[HISS + transition-state theory with r2SCAN prefactors] H interstitial in an amorphous Ga-Zn mixed oxide (Ga:Zn = 1:2 by moles of metal), average of all samples (remark: a learned potential made the glass; the activation energy is too high, to judge by measurements): log10 D (cm²/s) at 100 °C, EF at the CBM, with trapping in charge state -1 = -22.6, log10 D (cm²/s) at 200 °C, EF at the CBM, with trapping in charge state -1 = -18.1, log10 D (cm²/s) at 300 °C, EF at the CBM, with trapping in charge state -1 = -15.2
[ωB97M-V/C-PCM//B3LYP-D4] the aqueous oxidation of the Si-Si bond of Si(OSiH3)(SiH3)2-SiH3 (a cluster model of silicon under its native oxide) by HO2⁻, 3 further explicit waters, etchant at 1 mol/L, multistep oxidation (remark: this method missed its lab check): Gibbs free energy of activation ΔG‡ at 25 °C for the greatest climb from the reactants or any previously reached minimum = 21.7 kJ/mol, per-bond log10 TST rate (rate in s⁻¹) for 1 M etchant at T = 25 °C = 9.0
[r2SCAN+rVV10] bare Mo(110), N atom (bonded to 2 C and Hf) of intact adsorbed Hf(NEtMe)4, coverage 0.65 per nm²: internuclear distance of the nitrogen-carbon bond = 1.45 angstrom, internuclear distance of the nitrogen-hafnium bond = 2.08 angstrom, vertical position with respect to the top non-H surface atom prior to adsorption = 4.8 angstrom
[r2SCAN] In-Ga-O in the amorphous phase (In:Ga at. ratio 1:2), Ga atom (bonded to 5 O at 1.82 to 2.29 Å), undefected host, quenched structure no. 3 (remark: such values missed their lab check; a learned potential made the glass; the sign means little, as η is near 1): ⁷¹Ga quadrupolar coupling constant C_Q = -23.4 MHz, electric-field-gradient (EFG) asymmetry η = 0.94
[r2SCAN] a Si vacancy near the interface of SiO2 on relaxed Si0.25Ge0.75(001), 1.0 Å into the Si0.25Ge0.75 from interface 1, at a site bonded to 1 Ge + 1 O + 2 Si (remark: one site in one model; one charge is only metastable; a nearby site is lower; a lower state of another sort isn't counted; includes a wider rearrangement of the stack; its rebonding leaves an atom further out short of a bond; the same calculation in HSE06 missed its lab check): ε(+1/0) − E_VBM, Si0.25Ge0.75 = -0.51 eV
[LAK on r2SCAN geometries] a-InGaZnO (In:Ga:Zn = 3:1:2), Zn atom (bonded to 4 O and 1 H; to 6 O without the defect; 1.92 Å from the defect) at an O vacancy holding one H (charge -1; as H on metal; the missing O was bonded to 1 In and 3 Zn; nearest metals Zn at 1.7 Å, Zn at 1.9 Å, In at 2.0 Å, Zn at 2.1 Å and Zn at 3.3 Å) (remark: such values missed their lab check; a learned potential made the glass; it may ionize in a larger cell; metals trap two of the electrons, and in HSE06 such forms are almost never as stable as charge +1): ⁶⁷Zn quadrupole coupling C_Q (eQV_zz/h) = 24.6 MHz
[r2SCAN on r2SCAN+rVV10 geometries] 2H-MoSe2 (P63/mmc) substitutionally doped with iodine to 6.7×10²⁰ cm⁻³ (2.08% of the selenium sites), bulk layered material, ordered neutral dopants, lattice constants fixed at pristine r2SCAN+rVV10 values, SOC neglected (remark: not checked against measurements; one dopant per cell can't show mixed charge states): free-electron count per dopant = 1
[ωB97M-V/SMD//B3LYP-D4 with no outer waters] aqueous-phase conversion of [Ir(H2O)6]³⁺ to [Ir(C2H8N2)(H2O)4]³⁺ by uptake of neutral C2H8N2 and loss of 2 H2O, ligand, in any protonation state: ethylenediamine (remark: this method missed its lab check; the method's mean absolute error on like measurements is 9.3 log units): log₁₀ K_bind (25 °C) = 34.3, ΔG° of reaction at 25 °C = -195.9 kJ/mol
[LC-ωPBE-D3(BJ)/SMD//B3LYP-D4] aqueous-phase rupture of the Si-H bond of the Si model Si(SiH3)F2-H by OH⁻ accompanied by N(CH3)4⁺, microsolvated by 3 additional H2O, c(preassociated etchant) = 1 mol/L, associative path (remark: this method missed its lab check; the change with temperature is unreliable; another path, with a much lower barrier, may be taken instead): log₁₀(k_TST/s⁻¹) per bond (80 °C, [preassociated etchant] = 1 M) = 2.7
[a mean-field microkinetic model on optB88-vdW//rev-vdW-DF2 (worse than guessing on published processes)] thermally driven ALD of cobalt on cobalt (0001) with Co(C5H7O2)2, O2 and NH3 dosed in that order, doses: 10 Pa for 2 s then 100 Pa for 10 s then 100 Pa for 10 s, with 5 s purges, acac: acetylacetonate (remark: this model missed its lab check; the model has no sink for the precursor's carbon, so any that stays limits growth; saturation is unsure, as dense layers rebuild the surface): low-temperature edge of the ALD window for temperatures scanned from 50 to 400 °C = 275 °C
[harmonic transition-state theory on rev-vdW-DF2] the reaction CH3OH* → CH3O* + H* on Rh(211) precovered with 1.7 (EtCp) per nm², 1.78 nm² cell (remark: this method missed its lab check on clean surfaces' barriers): 200 °C forward rate constant, log10(k/s⁻¹) = 8.8, 300 °C forward rate constant, log10(k/s⁻¹) = 9.5, 400 °C forward rate constant, log10(k/s⁻¹) = 10.0, log10 of the reverse rate constant in s⁻¹ at 300 °C, per site at unit coverages = 4.8
[r2SCAN with HSE06 band edges + a polaron self-interaction correction] dysprosium oxide (space group Ia-3), lithium-for-dysprosium substitution (LiDy), Wyckoff 8a site, 6-fold coordinated by O, mean neighbour distance 2.28 Å (remark: such peaks were too low in GaN): emission maximum assuming radiative electron capture by a center of charge -1 = 2.80 eV
[optB88-vdW on rev-vdW-DF2 geometries] bare Re(0001) surface, ordered monolayer of the carboxylic acid C5H10O2 (R-COOH → RCOO* + ½ H2, R = butyl), molecular coverage 5.08 nm⁻², 1 per periodic cell (remark: this kind of calculation missed its lab check; such changes were mostly too negative; noisy by about 0.05 eV): work function change upon coating = -1.81 eV
[PBEsol on HSE06 geometries] monoclinic HfO2(001) slab supported on non-crystalline SiO2, O vacancy with added N (charge -1; 0.3 Å into the monoclinic HfO2 from the interface; nearest its centre are N at 0.0 Å, Si at 1.7 Å and Hf at 2.1 Å) in a stack (remark: atoms' shifts narrowly missed their lab check; one small model of the interface): defect-induced O 1s BE shift in the initial-state approximation (one atom, 2.9 Å from the defect center) = -0.37 eV, defect-induced O 1s core-level binding energy shift (initial-state approximation, single atom at 3.0 Å from the defect centre, lower-valued of 2 groups there) = -0.61 eV, initial-state O 1s core-electron binding energy shift (ΔCEBE) induced by the defect on one atom lying 3.0 Å from its centre, the higher in value of 2 classes at that radius = -0.34 eV, defect-induced O 1s BE shift in the initial-state approximation (one atom, 3.1 Å from the defect center) = -0.32 eV, defect-induced O 1s BE shift in the initial-state approximation (one atom, 3.2 Å from the defect center) = -0.25 eV, defect-induced O 1s BE shift in the initial-state approximation (one atom, 3.3 Å from the defect center) = -0.36 eV
[HSE06-D3(BJ)//r2SCAN+rVV10 with a ωB97M-V cluster correction] a-SiO2 at a surface coverage of 4.1 OH/nm², reaction (O)2ZrCl2* + H2O → (O)2ZrCl(OH)* + HCl (co-reactant's ligand exchange; following O-H* + ZrCl4 → O-ZrCl3* + HCl and then O-H* + O-ZrCl3* → (O)2ZrCl2* + HCl; the grafted Zr is bonded to two O and one OH of the surface), simulation cell of area 1.45 nm² (remark: not checked against measurements; one patch of a glass that a learned potential made): net energy change from isolated reactants to isolated products = 0.42 eV, reaction energy ΔE from non-interacting reactants to adsorbed products, desorption not included = -0.05 eV, energy required to desorb the gaseous product = 0.47 eV
[ωB97M-V//ωB97X-D3(BJ)] gas-phase silylation MoCp2Cl2 + SiH4 → Mo(SiH3)CpCl2 + CpH (remark: not checked against measurements): ΔH‡(298 K) relative to separated reactants on the triplet surface = 190.8 kJ/mol
[r2SCAN] In-Zn-O in the amorphous phase (In:Zn at. ratio 1:3), O atom (bonded to 1 In and 3 Zn; 2.96 Å from the defect) at an O vacancy with one H 3.5 Å away (charge -1; as H on metal; the missing O was bonded to 1 In and 3 Zn; the metals nearest to the vacant site are Zn at 1.5 Å, Zn at 2.0 Å, Zn at 2.1 Å, In at 2.1 Å and In at 3.5 Å) (remark: such values missed their lab check; a learned potential made the glass; it may ionize in a larger cell; metals trap two of the electrons, and in HSE06 such forms are almost never as stable as charge +1): ¹⁷O quadrupole coupling constant (C_Q) = -2.70 MHz, electric-field-gradient (EFG) asymmetry η = 0.11
[HSE06] 4H-silicon carbide, aluminum–fluorine defect pair (Al(Si)–F(i)), at a hexagonal (h) Si lattice site, total spin moment 1 μB in the -1 charge state and 0 μB in the -2 charge state (remark: one charge is never the lowest (negative U); the pair isn't bound at some charges; such values missed their lab check): effective vibrational energy ħΩ of the charge -1 state along the -1/-2 configuration coordinate = 36 meV, structural relaxation energy of the q = -2 state from the atomic positions of the q = -1 state = 1.11 eV, Huang-Rhys parameter for charge state -2, from the relaxed geometry of charge state -1 = 18, effective vibrational energy ħΩ of the charge -2 state along the -1/-2 configuration coordinate = 59 meV, spectral width of the emission at T = 0 K (e⁻ capture, initial q = -1) = 0.58 eV
[DD-PBE0 on HSE06 geometries] HfO2 (space group Pca21), C on O's site next to Sc on Hf's site, charge 0, spin 1/2, on the O site with 3 Hf at a mean 2.10 Å, about C1 symmetry, nucleus: Hf with 6 O at 2.09 to 2.36 Å and 1 C at 2.21 Å, 2.21 Å from the atom with the most spin (remark: this charge is never the stable one; the electron may be partly the host's own; the isotropic part lacks core polarization): isotropic hyperfine coupling constant of ¹⁷⁷Hf = 36.6 MHz, dipolar ¹⁷⁷Hf hyperfine coupling constant T (A∥ = a_iso + 2T) = 7.38 MHz
[r2SCAN molecular dynamics] tungsten disulfide, PKA on the W sublattice, 2H polytype, coordinated by 6 S, 150-atom supercell, T = 0 K, r2SCAN+rVV10 lattice parameters, recoil direction about 3° from [0001] and 48° from the direction to a bonded neighbor, impact parameter 0.2 Å with the S atom 4.7 Å ahead, single trajectory at a recoil energy of 15.7 eV: PKA displacement at t = 10.93 fs = 0.43 angstrom, PKA displacement at t = 13.96 fs = 0.54 angstrom, PKA displacement at t = 20.58 fs = 0.76 angstrom, PKA displacement at t = 28.28 fs = 0.97 angstrom, PKA displacement at t = 45.9 fs = 1.36 angstrom, PKA displacement at t = 61.82 fs = 1.64 angstrom
[r2SCAN] a-InGaZnO (In:Ga:Zn = 10:1:1), O atom (bonded to 3 In; 3.21 Å from the defect) at interstitial H (charge -1; as H on metal; nearest metals Zn at 1.8 Å, In at 1.9 Å, In at 2.9 Å, In at 3.3 Å and In at 3.4 Å) (remark: not checked against measurements; a learned potential made the glass; the structure isn't a minimum in HSE06; usually not the lowest form at this charge; without the cell's charged background, about 0.2 eV higher per unit of positive charge; with the core hole its sign may differ): O 1s BE shift (initial state only) vs. mean O BE of the defect-free film = -0.28 eV, ΔEB(O 1s, initial state) with respect to the same site in the defect-free cell = -0.06 eV
[optB88-vdW//rev-vdW-DF2] H loss from SiH4* to give SiH3* and H* on the Si-terminated (10-12) facet of TaSi2 already carrying 17.7 Ta adatoms per nm², A = 1.53 nm² (remark: the same calculation in rev-vdW-DF2 missed its lab check on clean surfaces' barriers; the layer has a lower arrangement that the search missed; the clean surface's value is doubtful): transition-state energy relative to that on the clean surface, both referenced to the gas phase = -1.90 eV
[HISS] H interstitial near the Ge(001) interface with HfO2, 1.2 Å into the Ge from interface 2, the lower (001) face of Ge against HfO2, bonded to 1 O at charge +1, bonded to 1 O at charge -1 (remark: one site in one model; shallow levels aren't counted; includes a wider rearrangement of the stack; the H stays a proton, with its electrons on the stack's own atoms; its depth differs with its charge): equilibrium charge state at EF = E_VBM of Ge = 1 e, thermodynamically stable charge state for EF at the Ge CBM = -1 e
[binary-encounter-Bethe (BEB) theory on Hartree-Fock orbitals with an ωB97M-V threshold] gaseous CaF2, name: calcium difluoride (remark: this method missed its lab check): total electron-impact ionization cross section at the peak = 5.24 Å²
[r2SCAN+rVV10] otherwise clean Si0.25Ge0.75(001)-2×1, band of the bend of SiH bonded to two Ge and Si (the higher in wavenumber of 2 such; one mode per cell) at the reacting site before the step Cl* + H* → HCl(g) (at neighbouring atoms of two dimers in one row (Si-Cl and Si-H)), 2.5 nm² cell (remark: not checked against measurements): IR band intensity per simulation cell (electric field along the surface normal) = 0.0 km/mol
[harmonic transition-state theory on rev-vdW-DF2] the reaction SiH2I2* → SiHI2* + H* on Si-terminated MnP-type RhSi(011) (axes b < a < c) precovered with 4.4 PF3 per nm², 1.58 nm² cell (remark: this method missed its lab check on clean surfaces' barriers): 200 °C forward rate constant, log10(k/s⁻¹) = 3.2, 300 °C forward rate constant, log10(k/s⁻¹) = 4.7, 400 °C forward rate constant, log10(k/s⁻¹) = 5.8, log10 of the reverse rate constant in s⁻¹ at 300 °C, per site at unit coverages = 4.2, log10(sr) at 300 °C, with sr the reactive sticking coefficient without blocking by the layer = -9.5
[r2SCAN ΔSCF] a-InGaZnO (In:Ga:Zn = 2:1:3), O atom (neighbours In at 2.07 Å (which has 5 O), In at 2.12 Å (4 O), In at 2.16 Å (5 O); 2.63 Å from the defect) at interstitial H (charge -1; as H on metal; nearest metals Ga at 1.6 Å, In at 2.1 Å, In at 2.9 Å, Zn at 3.4 Å and Ga at 3.7 Å) (remark: not checked against measurements; a learned potential made the glass; usually not the lowest form at this charge; includes a lasting rearrangement of the glass; without the cell's charged background, about 0.2 eV higher per unit of positive charge): ΔEB(O 1s) with respect to the pristine-film O average = -0.89 eV
[r2SCAN] wurtzite gallium nitride, boron–vacancy defect pair (BGa–VGa), charge state -1, C1 symmetry: ⟨d(B–N)⟩ over 2 N neighbors of the defect B = 1.617 angstrom, net integrated spin magnetization = 2 μ_B
[ωB97M-V//ωB97X-D3(BJ)] gas-phase ligand exchange TaH3Cp2 + SiH3N(CH3)2 → TaH2(N(CH3)2)Cp2 + SiH4 (remark: not checked against measurements): ΔH‡ (298 K, singlet path, vs. separated reactants) = 129.8 kJ/mol
[PBEsol on r2SCAN geometries] scandium trialuminide (space group Pm-3m), vacancy-mediated yttrium diffusion, starting from Y_Al + V_Al, lowest-energy pair with Y moved to the Sc site (remark: the same calculation in r2SCAN missed its lab check): extrinsic diffusion activation energy (fixed vacancy concentration) = 0.87 eV
[r2SCAN] molybdenum monocarbide (space group P-6m2), beryllium-for-carbon substitution (BeC): QTAIM atomic charge q(Be) = 1.30 e, local magnetic moment on Be = 0 μ_B, relaxation volume = 4.1 Å3, d_min(Be-Mo) = 2.25 angstrom, d_min(Be-C) = 2.80 angstrom
[PBEsol] Au_4 cluster on the clean RuO2(110) surface, lowest-energy structure lying parallel to the surface (remark: the slab's magnetism may be an artefact): min. d(Au–Au), intracluster = 2.53 angstrom, shortest distance to a surface O atom = 2.14 angstrom, net Bader charge of the cluster = 0.61 e, cluster net spin magnetic moment from Hirshfeld analysis = 0.0 μ_B, adhesion energy from a single-point free-cluster reference at the supported geometry (positive if bound) = 5.22 eV